Q: What does r2SCAN meta-GGA give for Pd9Zn3B (space group P21/c)?
A: The shear modulus is 46 GPa and the Young's modulus E is 125 GPa.

Q: What does r2SCAN meta-GGA give for Hf16Ti6IrAsO48 (space group Cmmm)?
A: The bulk modulus B0 is 228 GPa.

Q: What does r2SCAN meta-GGA give for Pt4Sc3InO14 (space group R-3m)?
A: The bulk modulus B0 is 225 GPa.

Q: What does HSE06 hybrid DFT give for Co2O3 (space group #60)?
A: The calculated VBM–CBM gap is 3.58 eV.
In experiments on Co2O3 (phase not stated), the band gap is 1.8 eV (approximate value).

Task: estimate the HSE06 hybrid DFT result for Ga2Si2O7 (space group C2/c).
Answer: calculated VBM–CBM gap 5.98 eV

Task: estimate the r2SCAN meta-GGA result for Ca3ScAlSiS8 (space group #11).
Answer: cell volume per atom 23.9 A^3/atom

Task: estimate the r2SCAN meta-GGA result for Ti2VSnC2Sb (space group #156).
Answer: D_calc 6.08 g/cm^3, cohesive energy 5.56 eV per atom and density of states at the Fermi energy 0.463 per eV per atom

Q: What does r2SCAN meta-GGA give for PdTi39N40 (space group #87)?
A: The D_calc is 5.51 g/cm^3, the cohesive energy is 6.59 eV per atom and the density of states at the Fermi energy is 0.40 per eV per atom.

Q: What does r2SCAN meta-GGA give for Sr3Ta4O12F2 (space group #166)?
A: The D_calc is 6.86 g/cm^3, the energy relative to competing phases is 23 meV/atom and the cohesive energy is 6.89 eV per atom.

Q: What does HSE06 hybrid DFT give for NaBeB3O6 (space group #20)?
A: The calculated VBM–CBM gap is 6.54 eV.

Q: What does r2SCAN+rVV10 give for NaBaBe3As3 (space group P4/nmm)?
A: The bulk modulus B0 is 60 GPa.

Task: estimate the r2SCAN+rVV10 result for the (041) facet of CuInTiS3 (space group #63).
Answer: surface energy per unit area 0.47 J/m2

Q: What does r2SCAN+rVV10 give for CuNi2Te2 (space group #25)?
A: The D_calc is 8.32 g/cm^3, the energy relative to competing phases is 87 meV/atom, the cohesive energy is 3.87 eV per atom and the density of states at the Fermi energy is 0.60 per eV per atom.

Task: estimate the HSE06 hybrid DFT result for Ge5Si67As6 (space group #8).
Answer: calculated direct gap Eg^dir 0.62 eV, calculated energy gap including spin-orbit interaction 0.54 eV, D_calc 2.78 g/cm^3 and energy relative to competing phases 35 meV/atom

Task: estimate the r2SCAN meta-GGA result for BaZn2Si2 (space group #139).
Answer: average vacancy-set energy 1.23 eV

Q: What does HSEsol give for Pb7PtAl16Se16S16 (space group #5)?
A: The cell volume per atom is 23.9 A^3/atom.

Task: estimate the r2SCAN meta-GGA result for Sr4GeSi3O8(OH)8 (space group #3).
Answer: optical dielectric constant calculated with r2SCAN 2.75

Q: What does r2SCAN+rVV10 give for CsAuTeSe2 (space group #12)?
A: The ΔHf is -0.55 eV per atom.

Q: What does LAK give for Ba20Ca20Mg19Si3P38 (space group Cm)?
A: The ΔHf is -1.15 eV per atom.

Task: estimate the r2SCAN meta-GGA result for Hg5Zr11N7 (space group R3m).
Answer: magnetic moment per atom 0.00 Bohr magnetons per atom

Task: estimate the r2SCAN meta-GGA result for Li2Ca2Mg2Sn2Te7 (space group R-3m).
Answer: calculated VBM–CBM gap 0.89 eV

Task: estimate the the study of doping limits (r2SCAN+rVV10, against HSE06's band edges) result for ordered Sn0.1Si0.9 (space group #13).
Answer: n-type doping limit below the CBM -0.94 eV and lowest Fermi level attainable by p-type doping, referenced to the VBM -1.33 eV

Q: What does r2SCAN meta-GGA give for Nb3Cu2Tl2 (space group #123)?
A: The bulk modulus B0 is 95 GPa.

Q: What does r2SCAN meta-GGA give for the (001) facet of Nb10ZnAl4 (space group #136)?
A: The WF is 4.00 eV.

Task: estimate the r2SCAN meta-GGA result for Li2Ca2Pd2H (space group #115).
Answer: cell volume per atom 17.9 A^3/atom

Task: estimate the GGA-PBEsol result for Ba3Sc2Cu6In2O5 (space group #25).
Answer: ΔHf -1.64 eV per atom

Task: estimate the r2SCAN+U result for a neutral vacancy on the O sublattice in K3Li6BaMn2O8 (space group #15).
Answer: change in total supercell magnetisation on introducing a vacancy 0.00 Bohr magnetons

Q: What does r2SCAN meta-GGA give for NaPO3 (space group I41/a) (metal: Na)?
A: The lower limit of the electrochemical stability window vs. Na is 2.11 V, the theoretical Na capacity of the first reduction plateau is 131 mAh/g, the anodic limit vs. Na is 4.60 V and the Qox (first step, Na extraction) is 263 mAh/g.

Task: estimate the r2SCAN meta-GGA result for YHO (space group #62).
Answer: magnetic moment per atom 0.00 Bohr magnetons per atom

Task: estimate the HSE06 with spin-orbit coupling result for Cu2MgTiTe4 (space group P-42m).
Answer: difference between the direct and fundamental band gaps (HSE06+SOC) 0.23 eV and SOC-induced band gap narrowing (HSE06) 0.04 eV

Task: estimate the r2SCAN meta-GGA result for KZn2Ta2F15 (space group #167).
Answer: magnetic moment per atom 0.00 Bohr magnetons per atom

Q: What does r2SCAN+rVV10 give for GaAlGeO5 (space group #2)?
A: The magnetic moment per atom is 0.00 Bohr magnetons per atom.